{"compound": "amorphous InGaZnO₄ surface at a coverage of 6.9 OH per nm²", "system": "N atom (bonded to 2 C and Si) of intact adsorbed SiH2(NEt2)2, coverage 0.43 per nm²", "method": "HSE06 ΔSCF on r²SCAN+rVV10 geometries", "remark": "its lab check passed, but had no case like this; one small patch, and a learned potential made the glass; the surface is metastable, as it has a lower form; at best metastable, as a reacted form is lower; a bond of the surface opens", "core-level N 1s binding energy (from the vacuum level of the adsorbate-free surface, calibrated to one measured line) [eV]": 402.53}
{"compound": "α-Al₂O₃", "system": "Ir_{Al}, charge +1, spin 1/2, about C3 symmetry, nucleus: Al with 6 O at 1.84 to 1.99 Å, 3.57 Å from the atom with the most spin, mean of 3 alike", "method": "HSE06", "remark": "the isotropic part lacks core polarization", "principal ²⁷Al hyperfine value (smallest in size) [MHz]": 0.69, "principal ²⁷Al hyperfine value (middle in size) [MHz]": 0.79, "principal ²⁷Al hyperfine value (largest in size) [MHz]": 2.85}
{"compound": "first transition state in the aqueous cleavage of the Si-H bond of SiH(SiH3)(OH)-H (a cluster model of silicon) by water", "system": "3 further explicit waters, in pure water, associative path; at this point: Si-O forms and 2 H transfers", "method": "ωB97M-V/SMD//B3LYP-D4", "Si-H Wiberg bond order (bond to the leaving group)": 0.77, "intrinsic atomic orbital charge on the central Si [e]": 0.93, "intrinsic atomic orbital charge on the leaving H [e]": -0.30, "Si-O Wiberg bond order (forming bond)": 0.42}
{"compound": "α-quartz SiO2(10-10) with 7.6 vicinal silanols per nm²", "system": "etch step (*O)3SiF + HF(g) → (*O)2SiF2 + *OH (HF breaking the Si-O back bond), 1.31 nm² cell", "method": "HSE06-D3(BJ)//r²SCAN+rVV10", "remark": "r2SCAN+rVV10 missed its lab check on barriers; a lower path may exist", "activation barrier (from the adsorbed state) [eV]": 1.92, "transition-state energy (relative to the separated reactants) [eV]": 1.26, "reverse barrier [eV]": 1.56}
{"compound": "polar orthorhombic (Pca21) HfO2 with Sn on 6.25% of the cation sites", "system": "(111) film at -2% biaxial strain, one quasi-random Hf30Sn2O64 cell, lowest unconstrained path found for polarization reversal in 32 formula units", "method": "r²SCAN+rVV10", "volume per cation site (at the transition state) [Å³]": 32.58, "calculated band gap (at the transition state) [eV]": 4.60}
{"compound": "gaseous AlMe(SMe)", "system": "name: (methanethiolato)(methyl)aluminium", "method": "G0W0@ωB97X-D3(BJ)//ωB97X-D3(BJ)", "remark": "not checked against measurements", "binding energy of occupied level 13 (counted from the highest, with levels of like energy grouped) [eV]": 22.1, "binding energy of occupied level 14 (counted from the highest, with levels of like energy grouped) [eV]": 24.0}
{"compound": "Si₀.₇₅Ge₀.₂₅(001) channel strained to Si with HfO₂/SiO₂ as gate dielectric", "system": "Si atom (bonded to 3 Si at 2.31 to 2.33 Å and 1 Ge at 2.37 Å; 4.0 Å from the defect's centre; 6.0 Å into the Si0.75Ge0.25 from the Si0.75Ge0.25/SiO2 interface at the channel's upper face) at C on Si's site with added H (charge 0; spin moment 1 μB; 3.1 Å into the Si0.75Ge0.25 from the Si0.75Ge0.25/SiO2 interface at the channel's upper face) in a stack", "method": "PBEsol ΔSCF on HSE06 geometries", "remark": "atoms' shifts narrowly missed their lab check; one small model of the interface; the alloy is an ordered stand-in; the frozen core made Si's shifts 12% too large in test molecules", "initial-state part of the Si 2p shift (relative to the mean line inside the Si0.75Ge0.25 without the defect) [eV]": -0.15, "final-state (screening) part of the Si 2p shift (relative to the mean line inside the Si0.75Ge0.25 without the defect) [eV]": -0.01}
{"compound": "RuF* -> Ru* + F* on RuAl(110) terminated by both Al and Ru", "method": "rev-vdW-DF2", "remark": "this method missed its lab check; the saddle has no imaginary mode on a rigid slab", "activation barrier from the adsorbed reactant [eV]": 0.42}
{"compound": "amorphous In-Ga-Zn oxide (In:Ga:Zn = 1:3:2)", "system": "Ga atom (with a share of the trapped electrons; neighbours O at 1.88, 1.95 and 1.98 Å; nearest metal Ga at 2.52 Å; 1.64 Å from the defect) at an O vacancy holding one H (charge -1; as H on metal; the missing O was bonded to 2 Ga and 1 Zn; nearest metals Ga at 1.5 Å, Ga at 1.6 Å, Zn at 2.0 Å, Ga at 3.5 Å and Zn at 3.5 Å)", "method": "HSE06 ΔSCF on r²SCAN geometries", "remark": "not checked against measurements; a learned potential made the glass; metals trap two of the electrons, and in HSE06 such forms are almost never as stable as charge +1; without the cell's charged background, about 0.2 eV higher per unit of positive charge", "core-level Ga 2p binding-energy shift (relative to its element's mean in the defect-free film) [eV]": -0.34}
{"compound": "bare θ-TaN(0001), ending in Ta", "system": "ordered monolayer of the thiol C18H38S (R-SH → RS* + ½ H2, R = octadecyl), 5.38 molecules per nm², 2 per cell", "method": "r²SCAN+rVV10 on rev-vdW-DF2 geometries", "remark": "not checked against measurements", "work function of the uncoated surface [eV]": 5.24}
{"compound": "F-covered Si(100)-p(2×1) with all dimers doubly occupied (one F per dimer Si)", "system": "C atom (bonded to 3 H and C; one of 2 alike) of intact adsorbed AlMe2(OiPr), coverage 0.85 per nm²", "method": "r²SCAN ΔSCF on r²SCAN+rVV10 geometries", "remark": "its lab check passed, but had no case like this; at best metastable, as a reacted form is lower", "core-level C 1s binding energy (from the vacuum level of the adsorbate-free surface, calibrated to one measured line) [eV]": 290.84}
{"compound": "BH₃* → BH₂* + H* on Mo(321) already carrying 6.3 × 10¹⁴ I adatoms/cm²", "system": "1.11 nm² cell", "method": "optB88-vdW//rev-vdW-DF2", "remark": "not checked against measurements", "reaction energy (each species adsorbed separately) [eV]": -0.44}
{"compound": "phosphorus on the indium site near the Al₂O₃/InP(001) interface (In-terminated InP)", "system": "8.6 Å into the InP from interface 2, the lower cation-terminated (001) face of InP against Al2O3, at a site bonded to 4 P", "method": "HSE06", "remark": "one site in one model", "net spin moment (charge state 0) [μB]": 0.00, "length of the P atom's shortest bond, to P (charge state 0) [Å]": 2.245, "intrinsic atomic orbital (IAO) charge of the P atom (charge state 0) [e]": 0.17}
{"compound": "zinc-blende CdTe", "system": "Cr_{Cd}, net spin 3 μB at charge +1 and 4 μB at charge 0", "method": "HSE06", "remark": "from an extrapolated curve; such barriers missed their lab check, and real ones can be far lower", "classical capture barrier from the configuration-coordinate curves (electron capture at charge +1) [eV]": 1.63, "Marcus capture barrier (electron capture at charge +1) [eV]": 1.91, "classical capture barrier from the configuration-coordinate curves (hole capture at charge 0) [eV]": 0.03, "Marcus capture barrier (hole capture at charge 0) [eV]": 0.03}
{"compound": "Al(C2H5)I2 adsorbed on Al/Cu-terminated θ-CuAl2(101)", "method": "RPBE//rev-vdW-DF2", "remark": "the same calculation in rev-vdW-DF2 missed its lab check; some starts fell apart, so it may be short-lived", "adsorption energy (negative if bound) [eV]": -0.77, "formation energy (against Al(s), CH4(g), HI(g) and H2(g)) [eV]": -1.09}
{"compound": "NH₂NH adsorbed on the Rh(211) surface with 1.7 preadsorbed Cp ligands per nm²", "system": "1.78 nm² cell", "method": "rev-vdW-DF2", "remark": "this method missed its lab check on clean surfaces; the search may have missed a lower arrangement of the layer; the clean surface was searched harder than the layer; the clean surface's cell may differ in width", "change in adsorption energy from the clean surface (positive if weaker) [eV]": 0.25}
{"compound": "O_i near the interfaces of the Hf₀.₅Zr₀.₅O₂/SiO₂/Si(001) stack", "system": "0.9 Å into the amorphous SiO2 from interface 1, the upper (001) face of Si against SiO2, bonded to 2 Si at charge +1, bonded to 2 Si at charge -2", "method": "r²SCAN", "remark": "one site in one model; one charge is only metastable; its rebonding leaves an atom further out short of a bond; the defect moves or rebonds away from this site; not converged with the cell's size; its depth differs with its charge; the same calculation in HSE06 missed its lab check", "transition level above valence band of Si (-1/-2) [eV]": -1.49}
{"compound": "the reaction Ir(MeCp)(cod)* → Ir(cyclo[C(CH2)CHCHCHCH])(cod)* + H* on Ir(211) precovered with 7.7 NH per nm²", "system": "1.82 nm² cell, cod: 1,5-cyclooctadiene", "method": "optB88-vdW//rev-vdW-DF2", "remark": "the same calculation in rev-vdW-DF2 missed its lab check on clean surfaces' barriers; it binds differently on the clean surface", "energy of the transition state less that on the clean surface, both relative to the gas [eV]": 3.86}
{"compound": "SnS-type Ge₂STe monolayer, GeS side up and GeTe side down", "system": "uniform polarization reversal at fixed lattice, s is the path length over all atoms", "method": "r²SCAN+rVV10", "remark": "not checked against measurements; the gap closes away from the polar form, so it's sensitive to the k-mesh", "energy relative to the start at s = 5.11 Å [meV per 4-atom cell]": 0.2}
{"compound": "a-GaZnO (Ga:Zn = 1:2)", "system": "O atom (bonded to 2 Ga and 1 Zn at 1.80 to 2.02 Å), defect-free, quenched sample 4", "method": "r²SCAN", "remark": "such values missed their lab check; a learned potential made the glass", "quadrupole coupling C_Q of ¹⁷O [MHz]": 5.12, "field-gradient asymmetry η": 0.62}
{"compound": "amorphous phase of In-Ga-Zn-O with 5:1:6 cation stoichiometry", "system": "Ga atom (bonded to 4 O; 3.93 Å from the defect) at an O vacancy (charge +2; the missing O was bonded to 1 In and 3 Zn; nearest metals Zn at 2.2 Å, In at 2.3 Å, Zn at 2.3 Å, Zn at 2.9 Å and Zn at 3.7 Å)", "method": "LAK on r²SCAN geometries", "remark": "such values missed their lab check; a learned potential made the glass; includes a lasting rearrangement of the glass", "quadrupole coupling C_Q of ⁷¹Ga [MHz]": -16.7}
{"compound": "ordered Mg₀.₅Zn₀.₅O", "space_group": "Pmc2₁, no. 26", "system": "Mo_{Zn}, an ordered alloy", "method": "HSE06", "remark": "this charge state isn't settled", "distance from the Mo atom to its nearest neighbour, O (charge 0) [Å]": 1.96, "displacement of the Mo atom from the lattice site (charge 0) [Å]": 0.36}
{"compound": "γ-TiAl(110), Al termination, with N in a subsurface interstitial site", "system": "indices of the four-atom cell, the most weakly bound atom of an adsorbed layer of 4.4 N atoms/nm² (3 per cell), with the others left on the surface, most stable site up to 2.15 Å deep", "method": "BEEF-vdW on rescaled rev-vdW-DF2 geometries", "remark": "the same calculation in rev-vdW-DF2 missed its lab check on pure metals", "energy relative to N on the surface [eV]": -0.79}
{"compound": "a-GaZnO (Ga:Zn = 2:1)", "system": "Ga atom (neighbours O at 1.87, 1.90, 1.92, 1.95 and 2.09 Å; nearest metal Ga at 2.94 Å; 2.3 Å from the defect) at interstitial H (charge +1; as a hydroxyl; nearest metals Ga at 2.3 Å, Zn at 2.5 Å, Zn at 2.5 Å, Ga at 2.9 Å and Ga at 3.1 Å)", "method": "r²SCAN", "remark": "such values missed their lab check; a learned potential made the glass", "quadrupole coupling C_Q of ⁷¹Ga [MHz]": 32.5, "field-gradient asymmetry η": 0.43}
{"compound": "adsorbate-free ZnO(101̄0) (wurtzite)", "system": "recoil ejection of Zn from the surface, kick 50° from the outward normal at a random open azimuth to the Zn atom, which has 3 Zn-O bonds to the surface and lies 0.34 Å below the highest atom, 1.34 nm² cell at 0 K", "method": "r²SCAN", "remark": "not checked against measurements", "frozen-atom removal energy (to take neutral Zn far away with every atom frozen) [eV]": 6.45}
{"compound": "zinc-blende Si₀.₅Ge₀.₅", "space_group": "F4̄3m, no. 216", "system": "B_{Ge}-P_{Ge} complex, an ordered alloy, charge 0, Cs symmetry, local vibrational mode: the 3rd highest of 10", "method": "r²SCAN", "share of the mode's kinetic energy (on the defect's B)": 0.81, "share of the mode's kinetic energy (on a Si 2.12 Å from the defect's B)": 0.11, "share of the mode's kinetic energy (on a Si 2.10 Å from the defect's B)": 0.04, "angle of the motion from a ⟨110⟩ direction (for the defect's B) [degrees]": 17}
{"compound": "Cu", "space_group": "Fm-3m", "system": "Zr-S pair (Zr on Cu's site and S on Cu's site), 108-site supercell, 3.15 Å apart, on lattice sites 3.57 Å apart, sharing 4 host neighbours", "method": "r²SCAN", "shortest S-Cu distance [Å]": 2.36, "displacement of S off the lattice site [Å]": 0.40}
{"compound": "one cesium atom on an unsupported 1T-HfSe₂ monolayer with two selenium vacancies, one on each side, at the closest possible distance", "system": "where it lands", "method": "r²SCAN+rVV10", "remark": "this method missed its lab check", "distance from the sheet's mid-plane [Å]": 3.55}
{"compound": "Sb on Si's site near the interface of SiO2 on Si0.75Ge0.25(001) strained to Si", "system": "1.7 Å into the amorphous SiO2 from interface 1, at a site bonded to 4 O", "method": "r²SCAN", "remark": "one site in one model; one charge is only metastable; includes a wider rearrangement of the stack; the same calculation in HSE06 missed its lab check", "transition level above valence band of Si0.75Ge0.25 (+1/0) [eV]": -0.22}
{"compound": "first transition state (TS1) along the pathway by which H₃PO₄ breaks the Si–O bond of Si(OH)₃-OSiH₃ (a cluster representing SiO₂) in water", "system": "2 further explicit waters, etchant at 1 mol/L, associative path; at this point: Si-O forms", "method": "ωB97M-V/SMD//B3LYP-D4", "remark": "a structure keeps a stray imaginary mode", "Si-O Wiberg bond order (bond to the leaving group)": 0.65, "intrinsic atomic orbital charge on the central Si [e]": 1.90, "intrinsic atomic orbital charge on the leaving O [e]": -1.04, "Si-O Wiberg bond order (forming bond)": 0.25}
{"compound": "the reaction SiH3N(CH3)2* → SiH2N(CH3)2* + H* on Ni/Si-terminated NiSi(111) precovered with 1.9 (EtCp) per nm²", "system": "1.54 nm² cell", "method": "rev-vdW-DF2", "remark": "the saddle has no imaginary mode on a rigid slab; the saddle is mainly another motion than the bond's breaking", "Si-H distance in the transition state (breaking bond) [Å]": 1.51, "net Bader charge on the adsorbate in the transition state [e]": -0.08, "zero-point correction to the forward barrier [eV]": -0.03}
{"compound": "monoclinic O₂Zr", "space_group": "P2₁/c, no. 14", "system": "F_{O}-Ga_{Zr} complex, charge +1, spin 1/2, on the O site with 3 Zr at a mean 2.09 Å, about C1 symmetry, nucleus: O with 3 Zr at 2.04 to 2.19 Å, 2.8 Å from the atom with the most spin", "method": "r²SCAN on HSE06 geometries", "remark": "a lower, rearranged state exists", "net spin on the atom (in its Voronoi cell) [electrons]": 0.043}